First-principles data

HSE06-D3//r2SCAN+rVV10 run on CO adsorbed on bare amorphous HfO2, coverage 0.84 per nm², intact (remark: not checked against measurements; one small patch, and a learned potential made the glass) finished: adsorption energy (negative if bound) = -0.75 eV
RPBE//rev-vdW-DF2 run on Si2Cl6* → 2 SiCl3* over the (111) face of C54-structured TiSi2, Si-terminated and bearing 3.7 CH3CH(CH3)O per nm², 1.36 nm² cell (remark: the surface itself rearranges; the barrier may be too high, as the path starts above the reactants' lowest state; the layer rearranges into a higher form than its reference, and a lower one may exist; only an estimate, as no saddle converged; the reactant is unbound in this method, so this means little) finished: activation barrier from the adsorbed reactant = 3.01 eV
HSE06 hybrid DFT run on tetragonal GeO2, Hg at the Ge position (Hg_Ge), net spin 2 μB at charge 0 and 1 μB at charge -1 (remark: from an extrapolated curve; such barriers missed their lab check, and real ones can be far lower) finished: classical capture barrier from the configuration-coordinate curves (electron capture at charge 0) = 0.43 eV
HSE06 hybrid DFT run on baddeleyite (ZrO2), C–Ti defect pair (C_O–Ti_Zr), charge -1, spin 1/2, on the O site with 4 Zr at a mean 2.21 Å, about C1 symmetry, nucleus: Zr with 6 O at 2.04 to 2.32 Å and 1 C at 2.26 Å, 2.26 Å from the atom with the most spin (remark: not checked against measurements; this charge is never the stable one) finished: quadrupole coupling eQVzz/h of ⁹¹Zr = -26.1 MHz, field-gradient asymmetry η = 0.43
HSE06 hybrid DFT run on zircon-type HfSiO4, B–vacancy defect pair (B_Si–V_O), charge 0, spin 1/2, about Cs symmetry, nucleus: O with 1 Si at 1.63 Å and 2 Hf at 2.10 to 2.26 Å, 2.1 Å from the atom with the most spin finished: principal ¹⁷O hyperfine value (smallest in size) = -23.8 MHz, principal ¹⁷O hyperfine value (middle in size) = -24.1 MHz, principal ¹⁷O hyperfine value (largest in size) = -27.8 MHz, core-polarization part of the isotropic ¹⁷O hyperfine coupling = 0.33 MHz
r2SCAN meta-GGA run on Al on the Si sublattice at the Σ3 (112)[1-10] symmetric tilt GB of CaF2-type CoSi2, substituting on the most open Si site, one solute atom per 1.04 nm² (remark: not checked against measurements) finished: segregation energy from a substitutional site in bulk CoSi2 (negative if bound) = -0.54 eV
GGA-PBEsol run on alpha-cristobalite SiO2 (101) surface carrying 4.9 × 10¹⁴ single silanols/cm², band of the skeletal bend at CH bonded to two C and Hf (mixed with the bend of CH bonded to two C and Hf; the higher in wavenumber of 2 such; 3 modes per cell) at the reacting site after the step O-Hf(C5H5)2Cl* + H2O → O-Hf(C5H5)2(OH)* + HCl (earlier: HfCp2Cl2 binds at O-H and loses Cl as HCl), 1.6 nm² cell (remark: such values missed their lab check in r2SCAN+rVV10; another conformer than in r2SCAN+rVV10; the product may have lower forms) finished: harmonic wavenumber (intensity-weighted mean) = 830 cm-1
r2SCAN+rVV10 run on non-crystalline Hf2Si2O5N2, reaction Si-O + NH3 → Si-NH2 + H-O of one molecule with one Si-O bond, at one 1.59 Å bond picked for a low transition state, with the attacked Si bonded to 3 O and 1 N, and the leaving O to 1 Si and 1 Hf at an angle of 132° to the bond (remark: this method missed its lab check on reaction energies; a learned potential made the glass; other bonds change too; the search is unsure in glasses with a metal) finished: free energy of reaction (each gas at 1 bar, 25 °C) = 0.55 eV, free energy of reaction (each gas at 1 bar, 400 °C) = 1.21 eV, free energy of reaction (each gas at 1 bar, 900 °C) = 2.05 eV
harmonic transition-state theory on r2SCAN+rVV10//rev-vdW-DF2 run on reaction Mo(CH2CHCH2)Cp(CO)2* + H* → MoCp(CO)2* + CH3CHCH2* on Mo(321) (remark: the same calculation in rev-vdW-DF2 missed its lab check on barriers; an adsorbate's ring lies on the surface, and has nearly left its metal; the saddle is only one stage's, and another may be higher; the barrier may be far too high, as the path may not begin at the reactant's lowest pose; DFT didn't follow the whole path) finished: log10 of the forward rate constant in s⁻¹ (200 °C, per site at unit coverages) = -3.4, log10 of the forward rate constant in s⁻¹ (300 °C, per site at unit coverages) = -0.2, log10 of the forward rate constant in s⁻¹ (400 °C, per site at unit coverages) = 2.0
r2SCAN on r2SCAN+rVV10 geometries run on Si(100)-(2×1), with one Cl on each dimer atom, reacted SF4 (split into F2S (with no bond to the surface) and 2 × F (on Si)), coverage 0.85 per nm² (remark: other products may be lower) finished: shift of the vacuum level by the adsorbate (relative to the adsorbate-free surface) = 0.18 eV
G0W0@r2SCAN + r2SCAN relaxation energies run on zircon-type ZrSiO4, Ta at the Zr position (Ta_Zr) (remark: spin-orbit coupling matters here, and is left out; less sure for a partly filled d or f shell; the host's gap may be too narrow; not converged with the cell's size; not checked against measurements) finished: transition level above valence band (+1/0) = 5.07 eV
RPBE on r2SCAN geometries run on added Ta atom in a-Ni50Ta50, relaxed from the largest voids, mean over sites (remark: the same calculation in r2SCAN missed its lab check; a learned potential made the glass; some hops don't start from their lowest state; single hops understate the barrier to diffusion) finished: barrier of the easiest single hop = 1.04 eV
r2SCAN meta-GGA run on cubic Cu (Fm-3m), cleavage fracture on a (100) plane decorated with Si_Cu substitutional defects, 3.92 Si per nm² or 1 per 4 primitive cells of the plane, neutral cell, cut between atomic planes 1.79 Å apart finished: traction (at a rigid opening of 0.25 Å) = 18.1 GPa, traction (at a rigid opening of 0.45 Å) = 22.4 GPa, traction (at a rigid opening of 0.55 Å) = 23.0 GPa, traction (at a rigid opening of 0.65 Å) = 22.5 GPa, traction (at a rigid opening of 0.9 Å) = 19.5 GPa, traction (at a rigid opening of 1.4 Å) = 11.7 GPa
ωB97X-D3(BJ) run on transition state of the gas-phase reaction HfCp2Cl2 + cyclo[OSiH2OSiH2OSiH2] → Hf(OSiH2OSiH2OSiH2(cyclo[CHCHCHCHCH]))CpCl2, singlet path; second reactant: a molecular model of a siloxane ring of three Si; surface modeled: silica (remark: another of the model's groups binds in the highest saddle, which may lie too low) finished: C-Si Mayer bond order (additional bond between the two reactants) = 0.36, total Hirshfeld charge on the first reactant's atoms = 0.04 e
GGA-PBEsol run on Zr at the Σ11 (113)[1-10] symmetric tilt grain boundary in fcc Al, one solute atom per 0.93 nm² (remark: only its sign in r2SCAN was checked against measurements; may depend on the cell's size) finished: Rice-Wang change in the work of separation per solute atom (negative if embrittling) (solute at its most stable site on either fracture surface) = 0.44 eV
rev-vdW-DF2 run on Rh(CH2CHCHCH2)Cp adsorbed on Rh(111) precovered with 5.7 NH per nm², 1.57 nm² cell finished: shortest bond from adsorbate Rh to surface Rh = 2.52 Å, shortest bond from adsorbate C to surface Rh = 2.09 Å, longest Rh-C bond length within the adsorbate = 2.23 Å, longest C-C bond length within the adsorbate = 1.50 Å
r2SCAN+rVV10 with HSE06 band edges run on trigonal Te (P3121), interstitial Au, with chemical potentials relative to the elements of 0 eV for Au (remark: an unsure finite-size correction; a lower state may be missing; not checked against measurements) finished: formation energy with Fermi level at valence band top (charge +1) = 0.74 eV, formation energy with Fermi level in mid gap = 1.05 eV
LAK on r2SCAN geometries run on amorphous Ga-Zn oxide (Ga:Zn = 1:1), O atom (bonded to 2 Ga and 1 Zn; 2.04 Å from the defect) at an O vacancy (charge +2; the missing O was bonded to 2 Ga and 1 Zn; nearest metals Ga at 2.0 Å, Ga at 2.1 Å, Zn at 2.1 Å, Ga at 2.2 Å and Ga at 3.2 Å) (remark: such values missed their lab check; a learned potential made the glass; includes a lasting rearrangement of the glass) finished: quadrupole coupling C_Q of ¹⁷O = 5.45 MHz
r2SCAN meta-GGA run on amorphous indium-gallium oxide (2:1 In:Ga), O atom (bonded to 2 In and 1 Ga; 3.29 Å from the defect) at an O vacancy (charge 0; the missing O was bonded to 4 In; nearest metals In at 1.6 Å, In at 2.2 Å, In at 2.2 Å, In at 2.6 Å and In at 3.6 Å) (remark: not checked against measurements; a learned potential made the glass; with the core hole its sign may differ) finished: initial-state O 1s binding-energy shift (relative to its element's mean in the defect-free film) = -0.38 eV, initial-state O 1s binding-energy shift (relative to the same atom without the defect) = -0.12 eV
r2SCAN meta-GGA run on InN:O (P6_3mc, N_O = 8.9×10²⁰ cm⁻³, substitutional on 2.78% of the N sublattice), periodic array of neutral dopants, at the undoped r2SCAN lattice, site symmetry 3m (remark: not checked against measurements) finished: mean nearest-neighbor distance of O = 2.232 Å, shortest nearest-neighbor distance of O = 2.229 Å, longest nearest-neighbor distance of O = 2.239 Å, displacement of O from the lattice site = 0.01 Å, mean nearest-neighbor distance of the replaced atom in the undoped host = 2.163 Å
TASK on r2SCAN geometries run on cubic SrTiO3 (Pm-3m) containing 1.0×10²¹ cm⁻³ substitutional Ce on Ti sites (6.25% site fraction), periodic array of neutral dopants, at the undoped r2SCAN lattice, no spin-orbit coupling (remark: the same calculation in HSE06 missed its lab check; forms that distort the whole host were lower) finished: calculated change in the band gap on doping (between the host-like band edges) = 0.098 eV
G0W0@ωB97X-D3(BJ)//ωB97X-D3(BJ) run on gaseous Si(iBu)F2, name: difluoro(isobutyl)silicon (remark: not checked against measurements) finished: binding energy of occupied level 19 (counted from the highest, with levels of like energy grouped) = 19.5 eV, binding energy of occupied level 20 (counted from the highest, with levels of like energy grouped) = 22.7 eV, binding energy of occupied level 21 (counted from the highest, with levels of like energy grouped) = 25.8 eV, binding energy of occupied level 22 (counted from the highest, with levels of like energy grouped) = 37.1 eV
r2SCAN with semicore states run on amorphous Ga-Zn oxide (Ga:Zn = 1:5), O atom (bonded to 1 Ga and 3 Zn at 1.87 to 2.27 Å), defect-free, quenched sample 5 (remark: such values missed their lab check; a learned potential made the glass) finished: quadrupole coupling C_Q of ¹⁷O = -3.31 MHz
HSE06 ΔSCF on r2SCAN+rVV10 geometries run on GaN(10-10) (clean surface), surface N atom (bonded to 3 Ga, and to Al of the adsorbate; 0.1 Å above the adsorbate-free surface's top heavy atom; one of 2 alike) beside reacted AlMe3 (split into CH3Al (on Ga and N) and 2 × CH3 (on Ga)), coverage 1.01 per nm² (remark: its lab check passed, but had no case like this; other products may be lower) finished: core-level N 1s binding energy (from the vacuum level of the adsorbate-free surface, calibrated to one measured line) = 401.67 eV, core-level N 1s binding-energy shift (relative to the substrate's own line) = -0.12 eV
PBE0-D3(BJ)//ωB97X-D3(BJ) run on gas-phase dissociative electron attachment e⁻ + TeMe(OtBu) → Te(OtBu) + CH3⁻ (remark: not checked against measurements) finished: thermochemical threshold energy at 0 K = 2.29 eV
HSE06 on r2SCAN+rVV10 geometries run on gallium and yttrium co-doped zinc blende AlN, 12.5 at.% Ga and 12.5 at.% Y on the cation sublattice, stress-free, one quasi-random Al36Ga6Y6N48 cell (remark: not checked against measurements) finished: highest filled level relative to the wurtzite phase's (aligned at the anions) = -0.07 eV, lowest empty level relative to the wurtzite phase's (aligned at the anions) = -0.37 eV
rev-vdW-DF2 run on parallel bilayer of MoSi2N4 in AbBcBbA AbBcBbA stacking, at +2% biaxial strain, sites lettered from the bottom, anions in capitals (remark: not checked against measurements) finished: energy relative to AbBcBbA BcCaCcB stacking = 64.13 meV per unit cell, interlayer spacing between the facing atomic planes = 3.517 Å
RPBE on rescaled r2SCAN geometries run on excess boron atom in a-Ta4N5, in one cell, at the highest saddle of the easiest endless path, with nearby atoms N 1.44, N 1.55, Ta 2.41, Ta 2.47, Ta 2.71 Å away, without zero-point energy (remark: not checked against measurements; a most stable site has a host atom moved to another place, and a lower one may have been missed; for H in metallic glasses such barriers are mostly above the measured ones; a learned potential made the glass) finished: activation energy of diffusion = 2.40 eV
r2SCAN on r2SCAN+rVV10 geometries run on Ru(0001) with 1 ML of H in fcc sites, Hf atom (in a molecule with no bond to the surface; bonded to 4 O) of intact adsorbed Hf(OMe)4, coverage 0.99 per nm² finished: Bader charge of Hf (ground state) = 2.57 e
r2SCAN+rVV10 run on non-crystalline Si4O5N2, reaction Si-N + HBr → Si-Br + H-N of one molecule with one Si-N bond, at one 1.62 Å bond picked for a low transition state, with the attacked Si bonded to 4 N, and the leaving N to 2 Si at an angle of 142° to the bond, with the molecule beside it, before it reacts (remark: a learned potential made the glass) finished: distance from the attacked Si to the leaving N = 1.62 Å, distance from the attacked Si to the molecule's Br = 4.52 Å, distance from the molecule's Br to the transferred H = 1.43 Å, distance from the leaving N to the transferred H = 4.41 Å
RPBE run on grain boundary diffusion of Ti along the Σ7 (321)[-111] symmetric tilt boundary in fcc Ir (remark: the same calculation in r2SCAN missed its lab check) finished: energy of the substitutional Ti above the most stable state of Ti there = 0.00 eV, energy of the pair of substitutional Ti and a vacancy on Ir sites above the most stable state of Ti there = 1.07 eV
LAK on r2SCAN geometries run on amorphous In-Ga-Zn oxide (In:Ga:Zn = 3:1:1), O atom (bonded to 1 In, 1 Ga and 1 Zn; 3.58 Å from the defect) at an O vacancy (charge 0; the missing O was bonded to 4 In; nearest metals In at 1.9 Å, In at 2.3 Å, In at 2.6 Å, In at 2.6 Å and In at 2.8 Å) (remark: such values missed their lab check; a learned potential made the glass; it may ionize in a larger cell) finished: quadrupole coupling C_Q of ¹⁷O = 4.40 MHz